SnCa3Sr3Si2 in P-62c; DFT (r2SCAN); enthalpy of mixing ΔH_mix from the P-62m end members SrCaSn and SrCaSi: 9.857 meV per atom
Sn3ZrS4Se4 in C2/m, arsenic replacing sulfur (As_S) (next to 3 Sn), on 1 of 8 sublattice sites; hybrid DFT (HSE06); calculated largest energy gap near the Fermi level: 0.439 eV; calculated highest occupied to lowest unoccupied eigenvalue gap: 0.000 eV
HgAg2GeTe4(100) in I-42m, 9.5 Å thick layer; DFT (r2SCAN); ionization energy: 5.41 eV
YAP (AlYO3), carbon replacing oxygen (C_O) (5-fold site), on 1 of 24 sublattice sites; r2SCAN+D3(BJ)-ATM; M_tot per cell: 2 μB; largest atomic spin magnetic moment: 0.928 μB
In3Te2 in R-3m; DFT-PBEsol; C33: 55.37 GPa; C44: 28.92 GPa; ν_VRH: 0.277; longitudinal sound speed in the polycrystalline material: 3.055 km/s; polycrystalline shear wave velocity: 1.698 km/s; Debye temperature from elastic constants: 181.8 K
FeSb2O6, slab model of the (100) surface, approx. thickness 9 Å, S instead of the outermost O; DFT (LDA); EA: 5.57 eV
InZnZr2 in I4/mmm; BEEF-vdW; N(E) within ~0.2 eV of EF: 0.783 states/eV per atom; average band velocity magnitude at EF: 4.138 10⁵ m/s
TaZn2N3 in C2/m; DFT-PBEsol; V/N: 10.3 Å3/atom
PtNiBa2O6 in P3m1; DFT-PBEsol (remark: doubtful); electron effective mass: 1.87 m₀
Co2FeAlMn4C8 in C2; MACE-MPA-0 (machine-learned potential); arithmetic mean of the Voigt and Reuss shear moduli: 18.88 GPa; aggregate Young's modulus Y (VRH): 54.45 GPa; max. Γ phonon freq. (computed cell): 482.2 cm⁻¹; enthalpy of mixing ΔH_mix from the I-4 end members Mn2FeCoC4 and Mn2AlCoC4: 3.878 meV per atom; ν_VRH: 0.442; longitudinal sound speed in the polycrystalline material: 5.715 km/s
BiIn2Au2Sb in P-4m2, tin replacing indium (Sn_In) (site 1 of 2), 25% Sn doping; DFT (r2SCAN); unit-cell parameter a: 4.822 angstrom; c-axis lattice parameter: 6.703 angstrom; mean dopant-site bond length (CN = 4): 2.854 angstrom; relative change in volume per atom: 0.780 %
Mg2C in Fm-3m, Co substituting for Mg, 1 in 32; DD-PBE0; calculated largest energy gap near the Fermi level: 1.169 eV; calculated highest occupied to lowest unoccupied eigenvalue gap: 1.169 eV; M_tot per cell: 3 μB; largest atomic spin magnetic moment: 2.264 μB